Simulation summary

- Janus SnSSe, sheet, 3-layer slab: DFT-LDA (remark: doubtful) ionization potential 5.91 eV